First-principles data

| Compound | Symmetry | Case | Functional | Remark | ¹⁴N HFC principal value A_ii (lowest in magnitude) [MHz] | ¹⁴N A-tensor eigenvalue of intermediate magnitude [MHz] | ¹⁴N hyperfine A-tensor eigenvalue with the largest absolute value [MHz] | Part of the ¹⁴N hyperfine constant a_iso due to core-electron spin polarization [MHz] |
|---|---|---|---|---|---|---|---|---|
| sinoite (disilicon dinitride oxide) | - | Ni incorporated on the Si sublattice, charge 0, spin 2, about C1 symmetry, nucleus: N with 2 Si at 1.70 Å and 1 Ni at 1.84 Å, 1.84 Å from the atom with the most spin | HSE06 hybrid DFT | - | 6.68 | 12.6 | 13.2 | -3.76 |
| wurtzite gallium nitride | #186 | Os incorporated on the Ga sublattice, charge +3, spin 1, about C3v symmetry, nucleus: N with 1 Os at 1.86 Å and 3 Ga at 2.07 to 2.09 Å, 1.86 Å from the atom with the most spin, mean of 3 alike | HSE06 hybrid DFT | - | 1.96 | 3.24 | -3.94 | -3.05 |
| c-boron nitride | - | C incorporated on the N sublattice neighboring Si incorporated on the B sublattice, charge +1, spin 1/2, about C3v symmetry, nucleus: N with 3 B at 1.57 Å and 1 Si at 1.69 Å, 2.81 Å from the atom with the most spin, mean of 3 alike | HSE06 hybrid DFT | probably depends on the cell's size | -0.44 | -0.45 | 4.75 | -1.64 |
| w-aluminum nitride | - | Na incorporated on the Al sublattice, charge +2, spin 1, about C3v symmetry, nucleus: N with 3 Al at 1.91 Å and 1 Na at 2.28 Å, 3.58 Å from the atom with the most spin | HSE06 hybrid DFT | the ground state is unsure; may be spin-contaminated | 7.83 | 7.83 | -43.5 | 16.9 |
| beta-silicon nitride | - | Ir incorporated on the Si sublattice, charge -1, spin 1, about Cs symmetry, nucleus: N with 2 Si at 1.66 to 1.67 Å and 1 Ir at 1.94 Å, 1.94 Å from the atom with the most spin | HSE06 hybrid DFT | the ground state is unsure | 3.08 | 9.23 | 12.2 | -4.39 |
| monoclinic zirconia | - | N incorporated on the O sublattice neighboring Y incorporated on the Zr sublattice, charge -1, spin 1/2, on the O site with 4 Zr at a mean 2.21 Å, about C1 symmetry, nucleus: N with 3 Zr at 2.17 to 2.25 Å and 1 Y at 2.46 Å, part of the defect and with the most spin | HSE06 hybrid DFT | this charge is never the stable one | -19.6 | -20.2 | 88.6 | -36.9 |